gas-phase dissociation Y(OH)(OEt)2⁺ → Y(OEt)2 + OH⁺
functional: ωB97M-V//ωB97X-D3(BJ)
remark: not checked against measurements
dissociation energy at 0 K: 9.70 eV

W(C2H4)(CO)4⁻ + CO dissociation channel of gas-phase W(C2H4)(CO)5⁻ (a loose complex of fragments)
functional: ωB97M-V//ωB97X-D3(BJ)
remark: not checked against measurements
dissociation energy at 0 K: 0.55 eV

the gas-phase dissociation Y(NEtMe)2(OH)⁺ (rearranged) → Y(NEtMe)(OH) + NEtMe⁺ (rearranged)
functional: ωB97M-V//ωB97X-D3(BJ)
remark: not checked against measurements
dissociation energy at 0 K: 2.05 eV

the gas-phase dissociation GaH(NMe2)2⁺ → GaH(NMe2) + NMe2⁺ (rearranged)
functional: ωB97M-V//ωB97X-D3(BJ)
remark: not checked against measurements
dissociation energy at 0 K: 1.47 eV

unimolecular decomposition AsCl2(NiPr2)⁻ → Cl + AsCl(NiPr2)⁻ in vacuum
functional: ωB97M-V//ωB97X-D3(BJ)
remark: not checked against measurements
dissociation energy at 0 K: 3.16 eV

gas-phase dissociation BMe2(NC4H8)⁺ → BMe2 + NC4H8⁺ (rearranged), ligand: pyrrolidino
functional: ωB97M-V//ωB97X-D3(BJ)
remark: not checked against measurements
dissociation energy at 0 K: 2.38 eV

gas-phase dissociation Hf(iPr)(NMe2)3⁺ → Hf(iPr)(NMe2)2⁺ (rearranged) + NMe2
functional: ωB97M-V//ωB97X-D3(BJ)
remark: not checked against measurements
dissociation energy at 0 K: 2.59 eV

gas-phase dissociation Zr(SMe)4⁺ → Zr(SMe)3 + SMe⁺ (rearranged)
functional: ωB97M-V//ωB97X-D3(BJ)
remark: not checked against measurements
dissociation energy at 0 K: 3.37 eV

gas-phase dissociation TaCl3(OiPr)2⁻ → TaCl3(OiPr) + OiPr⁻
functional: ωB97M-V//ωB97X-D3(BJ)
remark: not checked against measurements
dissociation energy at 0 K: 4.21 eV

gas-phase dissociation YCp2(SiH3)⁺ (rearranged) → YCp2 + SiH3⁺
functional: ωB97M-V//ωB97X-D3(BJ)
remark: not checked against measurements
dissociation energy at 0 K: 3.88 eV

gas-phase dissociation Pt(CO)3(SMe2)⁺ → Pt(CO)3⁺ + Me2S
functional: ωB97M-V//ωB97X-D3(BJ)
remark: not checked against measurements
dissociation energy at 0 K: 1.53 eV

gas-phase dissociation Ti(NCO)(NMe2)3⁺ → Ti(NCO)(NMe2)2⁺ + NMe2
functional: ωB97M-V//ωB97X-D3(BJ)
remark: not checked against measurements
dissociation energy at 0 K: 2.42 eV

the gas-phase dissociation As(NEtMe)2(OH)⁺ → As(NEtMe)2 + OH⁺
functional: ωB97M-V//ωB97X-D3(BJ)
remark: not checked against measurements
dissociation energy at 0 K: 9.32 eV

gas-phase dissociation SeMe(OSiMe3)⁺ → Se(OSiMe3) + CH3⁺
functional: ωB97M-V//ωB97X-D3(BJ)
remark: not checked against measurements
dissociation energy at 0 K: 4.58 eV

gas-phase dissociation Co(C2Me2)(CO)2(NO)⁺ → Co(CO)2(NO)⁺ + MeC≡CMe, C2Me2: 2-butyne
functional: ωB97M-V//ωB97X-D3(BJ)
remark: not checked against measurements; far from the other functionals; spin-contaminated
dissociation energy at 0 K: 1.52 eV

gas-phase dissociation YH(NEtMe)2⁺ (rearranged) → Y(NEtMe)2 + H⁺
functional: ωB97M-V//ωB97X-D3(BJ)
remark: not checked against measurements
dissociation energy at 0 K: 9.66 eV

gas-phase dissociation MgCp(vinyl)⁺ → Mg(vinyl) + Cp⁺
functional: ωB97M-V//ωB97X-D3(BJ)
remark: not checked against measurements
dissociation energy at 0 K: 3.78 eV

gas-phase dissociation LaH(tBu)2⁺ → La(tBu)2⁺ + H
functional: ωB97M-V//ωB97X-D3(BJ)
remark: not checked against measurements
dissociation energy at 0 K: 1.32 eV

gas-phase dissociation CoCp(py)⁺ → CoCp⁺ + pyridine, py: pyridine
functional: ωB97M-V//ωB97X-D3(BJ)
remark: not checked against measurements
dissociation energy at 0 K: 2.67 eV

gas-phase dissociation La(NH2)(NEtMe)2⁺ → La(NH2)(NEtMe) + NEtMe⁺ (rearranged)
functional: ωB97M-V//ωB97X-D3(BJ)
remark: not checked against measurements
dissociation energy at 0 K: 2.21 eV

gas-phase dissociation Ge(OH)(iPr-amd)⁻ (rearranged) → Ge(OH) + iPr-amd⁻, iPr-amd: N,N'-diisopropylacetamidinato
functional: ωB97M-V//ωB97X-D3(BJ)
remark: not checked against measurements; the ion is at best metastable; a dipole-bound anion wouldn't show in this basis
dissociation energy at 0 K: 1.77 eV